Calculated properties

According to PBE+D3(BJ), a freestanding sheet of Sn<sub>2</sub>S<sub>3</sub>Se (Cm, no. 8) (4-layer) (remark: doubtful: the cell may not be fully relaxed) has an ionisation energy of 5.86 eV.
According to PBE+D3(BJ), Pt<sub>2</sub>SSe<sub>2</sub>Te (P3m1, no. 156) has an electronic density of states near the Fermi level (within about 0.2 eV) of 0.311 states/eV per atom.